DFT results

According to transition-state theory on HSE06-D3(BJ)//r²SCAN+rVV10, the reaction O-[C5H13O2Si]* + HfCp(NMe2)3 → O-Hf(C5H5)(NMe2)2* + [C5H13O2Si]NMe2 (HfCp(NMe2)3 = (cyclopentadienyl)tris(dimethylamido)hafnium) at a full inhibitor layer of trimethoxy(propyl)silane (bound by Si(nPr)(OMe)3 + H* → SiC5H13O2* + CH4O; 2.8 per nm²), less one molecule per cell, on a-SiO₂ with an OH site density of 4.1 sites/nm² (cell footprint 1.45 nm², gas pressure set to 10 Pa) (remark: not checked against measurements; an unconfirmed saddle; one patch of a glass that a learned potential made; the slab has a lower form; with estimated vibrations) has a log10 of the rate constant of the reaction from the adsorbed state in s⁻¹ (250 °C) of -17.3. At the r²SCAN with semicore states level, a Ga atom (bonded to 4 O at 1.82 to 1.87 Å) (the highest in coupling of 3 such) in low-density a-InGaZnO₄ model with ρ = 5.24 g·cm⁻³ (undefected host, quenched structure no. 4) (remark: such values missed their lab check; a learned potential made the glass) shows a quadrupole coupling C_Q of ⁷¹Ga of 27.9 MHz. At the RPBE//rev-vdW-DF2 level, CHC/Ru(10-15) (surface cell area 1.35 nm²) shows a mean formation energy per adsorbate (8.9 per nm², against CH4(g) and H2(g)) of 2.97 eV. At the rev-vdW-DF2//r²SCAN+rVV10 level, the etch step (*Si)(*SiH)2SiF + HCl(g) → (*Si)(*SiH)SiClF + *SiH2 (HCl breaking the Si-Si chain bond) on slab of Si(110) whose top-layer atoms are each capped with one H (1.25 nm² surface cell) (remark: not checked against measurements) shows an adsorption energy before reaction (negative if bound) of -0.22 eV and a reaction energy (from the separated reactants to the product) of 0.12 eV. According to r²SCAN on HSE06 geometries, the Ru interstitial in baddeleyite-type hafnium(IV) oxide (charge -1, spin 1/2, about C1 symmetry, nucleus: O with 3 Hf at 2.06 to 2.14 Å, 2.83 Å from the atom with the most spin) (remark: this charge is never the stable one) has a quadrupole coupling eQVzz/h of ¹⁷O of 0.91 MHz and a net spin on the atom (in its Voronoi cell) of 0.031 electrons. According to transition-state theory on r²SCAN+rVV10 with PBEsol's prefactor, a single Mo adatom on Ta(110) with Co in a quarter of its top layer (remark: not checked against measurements; the adatom is metastable, as it's lower once it enters or rearranges the surface; the slab's magnetism may be an artefact; the added element's arrangement is assumed; the prefactor is assumed, and may be tenfold off) has a rate per path of exchange with a surface atom (25 °C) of 9.3e+06 s⁻¹, a rate per path of exchange with a surface atom (100 °C) of 1.3e+08 s⁻¹, a rate per path of exchange with a surface atom (250 °C) of 2.6e+09 s⁻¹ and a rate per path of exchange with a surface atom (400 °C) of 1.3e+10 s⁻¹. According to DFT-PBEsol, perovskite SrZrO3 ((001) film at +3% biaxial strain, space group Pnma, pseudocubic axes a ≤ b) (remark: the same calculation in PBEsol on the r2SCAN+rVV10 structure missed its lab check) has an optical permittivity along a of 4.70, an optical permittivity along b of 4.70 and an optical permittivity along c of 4.64. At the DFT-HSE06 level, a complex of a Ge substitutional on Si and an O substitutional on N in β-trisilicon tetranitride (P6₃/m, #176) (charge 0, spin 1/2, on the N site with 3 Si at a mean 1.73 Å, about Cs symmetry, nucleus: N with 2 Si at 1.72 Å and 1 Ge at 1.86 Å, 1.86 Å from the atom with the most spin, mean of 2 alike) (remark: this charge is never the stable one) shows a net p spin on the atom (in its PAW sphere) of 0.052 electrons.